Simulation summary

When a neutral Pd vacancy (site 3 of 7) in Pd14CuBi (Amm2) (32-atom cell) is calculated with optB86b-vdW, the mean density of states in a window of roughly ±0.4 eV centred on E_F is 1.336 states/eV per atom.
When a neutral Cu vacancy (14-fold site) in Pd5Cu5B2 (F-43m) (24-atom cell) is calculated with HSE06 hybrid DFT, the mean density of states in a window of roughly ±0.4 eV centred on E_F is 0.263 states/eV per atom.
We ran GGA-PBEsol on Ti₆N₅ (#12) and found that its mean density of states in a window of roughly ±0.4 eV centred on E_F is 0.404 states/eV per atom, its Hill-averaged shear modulus G_H is 163.2 GPa, its Hill-averaged Young's modulus is 401.9 GPa, its ν_H is 0.232, its polycrystalline longitudinal elastic wave velocity v_l is 9.361 km/s and its transverse wave speed c_T in a polycrystalline solid is 5.533 km/s.
When Ir₆NiRu (#65) is calculated with N12, the mean density of states in a window of roughly ±0.4 eV centred on E_F is 1.145 states/eV per atom.
We ran HSEsol on Ru_Rh in V₂WRh (#123) (1 in 8) and found that its mean density of states in a window of roughly ±0.4 eV centred on E_F is 0.752 states/eV per atom.
When Mo substituting for Al (next to 8 Al and 4 Ti) in TiAl2 (I41/amd) (1 in 16) is calculated with r2SCAN+rVV10, the mean density of states in a window of roughly ±0.4 eV centred on E_F is 0.462 states/eV per atom.
When As_P in InAl₃N₃P (#156) (1 in 4) is calculated with r2SCAN+SOC, the mean density of states in a window of roughly ±0.4 eV centred on E_F is 0.067 states/eV per atom.
We ran r2SCAN meta-GGA on B_C (next to 3 Ti and 3 V) in Ti₄VAl₂C₃ (#166) (1 in 12) and found that its mean density of states in a window of roughly ±0.4 eV centred on E_F is 0.364 states/eV per atom.
We ran GGA-PBEsol on Fe₃Co₈NiPd (#8) and found that its mean density of states in a window of roughly ±0.4 eV centred on E_F is 1.071 states/eV per atom, its spin polarisation near the Fermi level is -50.17 %, its maximum site-projected spin moment is 2.652 μ_B and its ΔH_mix relative to Fe₃Co₈Ni₂ (C2/m) and Fe₃Co₈Pd₂ (C2/m) is 2.547 meV atom⁻¹.
We ran GGA-PBEsol on Fe_Co× (site 1 of 2) in FeCo₆Ge (#187) (24-atom cell) and found that its mean density of states in a window of roughly ±0.4 eV centred on E_F is 1.269 states/eV per atom, its spin polarisation near the Fermi level is -32.76 %, its total spin magnetic moment of the cell is 31.21 μ_B and its maximum site-projected spin moment is 2.409 μ_B.
When a neutral Rh vacancy in Ti5Rh3 (P63/mcm) (32-atom cell) is calculated with HSE06 hybrid DFT, the mean density of states in a window of roughly ±0.4 eV centred on E_F is 0.802 states/eV per atom.
When Ta substituting for Cu (site 2 of 2) in Cu3SbSe4 (I-42m) (1 in 12) is calculated with r2SCAN meta-GGA, the mean density of states in a window of roughly ±0.4 eV centred on E_F is 0.384 states/eV per atom.
We ran optB88-vdW on Ni₃Cu₂Al (#147) and found that its mean density of states in a window of roughly ±0.4 eV centred on E_F is 0.873 states/eV per atom.
When Fe_Co in CoAuSn₂ (#164) (1 in 9) is calculated with r2SCAN meta-GGA, the mean density of states in a window of roughly ±0.4 eV centred on E_F is 0.543 states/eV per atom, the spin polarisation near the Fermi level is 0.45 % and the maximum site-projected spin moment is 2.528 μ_B.
When P substituting for Se (site 3 of 5) in Hf4Se5Te3 (P3m1) (1 in 15) is calculated with r2SCAN+D3(BJ) (remark: doubtful: the average over energy may be far from the value at the Fermi level itself, and can even change the other way), the mean density of states in a window of roughly ±0.4 eV centred on E_F is 0.141 states/eV per atom.
When B_Pd× in MgRh₂PdB (#123) (30-atom cell) is calculated with r2SCAN meta-GGA, the mean density of states in a window of roughly ±0.4 eV centred on E_F is 0.598 states/eV per atom.
When P_Se (next to 4 Ca and 2 Y) in Ca₄YSe₅ (#87) (1 in 15) is calculated with GGA-PBEsol, the mean density of states in a window of roughly ±0.4 eV centred on E_F is 0.187 states/eV per atom.
We ran HSE06 hybrid DFT on ordered Sr₁.₇₅Ca₀.₂₅Ni (#1) and found that its mean density of states in a window of roughly ±0.4 eV centred on E_F is 0.667 states/eV per atom.
When v_Pt× in Pt₂Pd₃Cu (#123) (54-atom cell) is calculated with r2SCAN meta-GGA, the mean density of states in a window of roughly ±0.4 eV centred on E_F is 1.255 states/eV per atom.
When Pb_Al in Ru₂CoCu₄Al (#160) (1 in 4) is calculated with r2SCAN+rVV10, the mean density of states in a window of roughly ±0.4 eV centred on E_F is 0.539 states/eV per atom, the spin polarisation near the Fermi level is -7.19 %, the total spin magnetic moment of the cell is 13.86 μ_B and the maximum site-projected spin moment is 2.135 μ_B.
We ran HSE06 hybrid DFT on Al_Si in ZrCoSi (#62) (1 in 8) and found that its mean density of states in a window of roughly ±0.4 eV centred on E_F is 0.448 states/eV per atom.
We ran r2SCAN meta-GGA on v_Mg× (next to 6 Ga, 2 In and 4 Mg) in Mg₆InGa₅ (#12) (24-atom cell) and found that its mean density of states in a window of roughly ±0.4 eV centred on E_F is 0.352 states/eV per atom.
We ran HSE06 hybrid DFT on v_Y× in YRh₄Ga₂Al (#166) (32-atom cell) and found that its mean density of states in a window of roughly ±0.4 eV centred on E_F is 0.172 states/eV per atom.
When a neutral Br vacancy (site 2 of 4) in a sheet of Nb3Br8 (33-atom cell) is calculated with GGA-PBEsol, the mean density of states in a window of roughly ±0.4 eV centred on E_F is 0.346 states/eV per atom.
We ran r2SCAN meta-GGA on a neutral In vacancy in CaAg5In (I-4m2) (28-atom cell) and found that its mean density of states in a window of roughly ±0.4 eV centred on E_F is 0.333 states/eV per atom.
We ran r2SCAN meta-GGA on v_Ru× (5-fold site) in Zr₂Ru₁₂Si₇ (#174) (42-atom cell) and found that its mean density of states in a window of roughly ±0.4 eV centred on E_F is 0.717 states/eV per atom.
When W_V in Ti₂VMoC₄ (#160) (1 in 4) is calculated with r2SCAN meta-GGA, the mean density of states in a window of roughly ±0.4 eV centred on E_F is 0.341 states/eV per atom.
We ran DFT-LDA on a neutral In interstitial in In7Sn2 (P-31m) (27-atom cell) and found that its mean density of states in a window of roughly ±0.4 eV centred on E_F is 0.475 states/eV per atom.
When La₃Pt₃InSn₂ (#38) is calculated with LDA (VWN), the mean density of states in a window of roughly ±0.4 eV centred on E_F is 0.443 states/eV per atom.
When v_W× in WNi₆Ga (#123) (32-atom cell) is calculated with r2SCAN+SOC, the mean density of states in a window of roughly ±0.4 eV centred on E_F is 0.716 states/eV per atom.
We ran WC on Mg_Pd in Cu3Au-type PdCu₃ (1 in 8) (remark: doubtful) and found that its mean density of states in a window of roughly ±0.4 eV centred on E_F is 0.297 states/eV per atom.
When Ge_Si (site 3 of 3) in La₂MnIr₃Si₄ (#21) (1 in 12) is calculated with r2SCAN meta-GGA, the mean density of states in a window of roughly ±0.4 eV centred on E_F is 0.586 states/eV per atom, the spin polarisation near the Fermi level is -0.69 %, the total spin magnetic moment of the cell is 9.211 μ_B and the maximum site-projected spin moment is 3.309 μ_B.